Simulation summary

Sc2SnSbTe2 [P-4m2]
functional: r2SCAN+rVV10
theoretical density: 6.48 g cm⁻³
E_compound − E_competing phases: 97 meV/atom
cohesive energy E_c: 4.24 eV atom⁻¹
electronic density of states at the Fermi level N(E_F): 0.37 per eV per atom

Br₄Cl₂H₈Mg₂O₈Zn₃ [P-1]
functional: r2SCAN+rVV10
calculated Kane energy parameter of the lowest vertical band-to-band transition: 0.00 eV

Au₄GePt₂ [I4/mmm]
functional: r2SCAN, from the Fermi surface
⟨ω_p⟩: 6.31 eV

As₂CdMgZn [I4₁/acd]
functional: HSE06
calculated bandgap: 1.08 eV